DFT results

Task: estimate the r2SCAN result for Ca6Au5Sn [Immm].
Answer: reflection dip wavelength λ_dip 460 nm and R_min at the reflectivity dip 30 %

Q: What does r2SCAN give for CaCu2Sb2 [P4/nmm, no. 129]?
A: The reflection dip wavelength λ_dip is 680 nm and the R_min at the reflectivity dip is 32 %.

Q: What does r2SCAN give for CaMgAuGa [Amm2, no. 38]?
A: The reflection dip wavelength λ_dip is 620 nm and the R_min at the reflectivity dip is 52 %.

Q: What does r2SCAN give for Ba2Au3In4Sb [P-4m2]?
A: The reflection dip wavelength λ_dip is 520 nm and the R_min at the reflectivity dip is 51 %.

Task: estimate the r2SCAN result for SrPtGe [P213, no. 198].
Answer: reflection dip wavelength λ_dip 540 nm and R_min at the reflectivity dip 44 %

Task: estimate the r2SCAN result for ScRu5Ga4 [P4/mmm].
Answer: reflection dip wavelength λ_dip 620 nm and R_min at the reflectivity dip 33 %

Task: estimate the r2SCAN result for CuZnS2 [P-4m2, no. 115].
Answer: reflection dip wavelength λ_dip 470 nm and R_min at the reflectivity dip 5 %

Task: estimate the r2SCAN result for MgTiIr2 [P4/mmm, no. 123].
Answer: reflection dip wavelength λ_dip 400 nm and R_min at the reflectivity dip 48 %

Task: estimate the r2SCAN result for YCo2B2 [I4/mmm, no. 139].
Answer: reflection dip wavelength λ_dip 410 nm and R_min at the reflectivity dip 34 %

Q: What does r2SCAN give for LaRhCu [P-6m2, no. 187]?
A: The reflection dip wavelength λ_dip is 430 nm and the R_min at the reflectivity dip is 50 %.

Task: estimate the r2SCAN result for Rh4SiP [R-3m, no. 166].
Answer: reflection dip wavelength λ_dip 610 nm and R_min at the reflectivity dip 46 %

Q: What does r2SCAN+rVV10 give for La4SbTe7 [P-4m2, no. 115]?
A: The reflection dip wavelength λ_dip is 650 nm and the R_min at the reflectivity dip is 25 %.